| crystal | case | method | remark | result |
|---|---|---|---|---|
| gas-phase ligand exchange CoCp2 + AlH3 → CoHCp + AlH2Cp | - | PW6B95-D3(BJ)//ωB97X-D3(BJ) | not checked against measurements; one step's saddle wasn't found in DFT | transition-state enthalpy at 298 K (relative to the separated reactants, doublet path, step 1 of 2) 20.0 kJ/mol |
| gas-phase formation of Ta(NH2NH)I4 and HI from TaI5 and N2H4 by protonolysis | - | PBE0-D3(BJ)//ωB97X-D3(BJ) | the same calculation in ωB97M-V missed its lab check on activation energies | enthalpy of the singlet transition state for step 1 of 2 relative to the separated reactants at 298 K -51.6 kJ mol⁻¹ |
| gas-phase oxidative addition CoCp(CO) + H2 → CoH2Cp(CO) | - | PW6B95-D3(BJ)//ωB97X-D3(BJ) | the same calculation in ωB97M-V missed its lab check on activation energies | enthalpy of the singlet transition state for step 2 of 2 relative to the separated reactants at 298 K -2.3 kJ mol⁻¹ |
| gas-phase oxidative addition RhCp + CH4 → RhH(CH3)Cp | - | CCSD(T)//ωB97X-D3(BJ) | the same calculation in ωB97M-V missed its lab check on activation energies; its basis overbinds saddles with such heavy atoms, so the barrier is probably too low | enthalpy of the singlet transition state for step 2 of 2 relative to the separated reactants at 298 K -16.2 kJ mol⁻¹ |
| gas-phase ligand exchange between Ni(acac)2 and AlH3 to give NiH(acac) and AlH2(acac) | acac: acetylacetonate | ωB97M-V//ωB97X-D3(BJ) | not checked against measurements; a ground state's spin is unsure | enthalpy of the activated complex at 298 K relative to the separated-reactant asymptote (triplet route, elementary step 2 of 2) -146.9 kJ mol⁻¹ |
| the gas-phase oxidative addition RuH2(PF3)3 + H2 → RuH4(PF3)3 | - | ωB97M-V//ωB97X-D3(BJ) | this method missed its lab check on activation energies | enthalpy of the singlet transition state for step 2 of 2 relative to the separated reactants at 298 K -66.5 kJ mol⁻¹ |
| gas-phase insertion reaction of SiH2 with Ti(CH3)Cl3 giving Ti(SiH2Cl)(CH3)Cl2 | - | PBE0-D3(BJ)//ωB97X-D3(BJ) | the same calculation in ωB97M-V missed its lab check on activation energies | enthalpy of the singlet transition state for step 2 of 2 relative to the separated reactants at 298 K -145.5 kJ mol⁻¹ |
| gas-phase ligand exchange Pt(MeCp)(CH3)3 + Al(CH3)2Cl → Pt(MeCp)(CH3)2Cl + Al(CH3)3 | - | PBE0-D3(BJ)//ωB97X-D3(BJ) | not checked against measurements | enthalpy of the singlet transition state for step 2 of 2 relative to the separated reactants at 298 K 71.2 kJ mol⁻¹ |
| gas-phase reaction HfI4 + HOSiH2OSiH2OH → Hf(OSiH2OSiH2OH)I3 + HI | path: proton relay through the neighboring OH; second reactant: a molecular model of a pair of neighbouring silanols; surface modeled: silica | ωB97M-V//ωB97X-D3(BJ) | not checked against measurements; the direct proton transfer may be lower | enthalpy of the singlet transition state for step 1 of 2 relative to the separated reactants at 298 K -30.7 kJ mol⁻¹ |
| the gas-phase insertion TiBr4 + SiCl2 → Ti(SiBrCl2)Br3 | - | PW6B95-D3(BJ)//ωB97X-D3(BJ) | the same calculation in ωB97M-V missed its lab check on activation energies; part of the path wasn't followed, so the barrier may be higher | 298 K enthalpy of the transition structure on the singlet PES relative to infinitely separated reactants 7.8 kJ mol⁻¹ |
| gas-phase formation of WO(CH3)Cl3 and Al(CH3)2Cl from WOCl4 and Al(CH3)3 via ligand exchange | - | PW6B95-D3(BJ)//ωB97X-D3(BJ) | not checked against measurements | enthalpy of the singlet transition state for step 2 of 2 relative to the separated reactants at 298 K -35.4 kJ mol⁻¹ |
| gas-phase silylation Rh(C2H4)2(acac) + Si2H6 → Rh(C2H4)2(SiH3) + SiH3OC(CH3)(CHC(CH3)(O)) | acac: acetylacetonate | PBE0-D3(BJ)//ωB97X-D3(BJ) | not checked against measurements; a far lower saddle may exist | enthalpy of the singlet transition state for step 1 of 2 relative to the separated reactants at 298 K 49.4 kJ mol⁻¹ |
| gas-phase reaction RuCp2 + SiF(OSiH3)3 → RuCpF + Si(OSiH3)3(cyclo[CHCHCHCHCH]) | second reactant: a molecular model of a fluoride; surface modeled: silica | PW6B95-D3(BJ)//ωB97X-D3(BJ) | not checked against measurements | enthalpy of the singlet transition state for step 2 of 2 relative to the separated reactants at 298 K 232.4 kJ mol⁻¹ |
| gas-phase formation of Ti(CH3)Br3 and Al(CH3)2Br from TiBr4 and Al(CH3)3 via ligand exchange | - | PBE0-D3(BJ)//ωB97X-D3(BJ) | not checked against measurements | enthalpy of the singlet transition state for step 1 of 2 relative to the separated reactants at 298 K -14.0 kJ mol⁻¹ |
| gas-phase ligand exchange Rh(C2H4)2(acac) + Al(CH3)3 → Rh(C2H4)2(CH3) + Al(acac)(CH3)2 | acac: acetylacetonate | PBE0-D3(BJ)//ωB97X-D3(BJ) | not checked against measurements; one step's saddle wasn't found in DFT; a far lower saddle may exist | enthalpy of the singlet transition state for step 2 of 2 relative to the separated reactants at 298 K -70.0 kJ mol⁻¹ |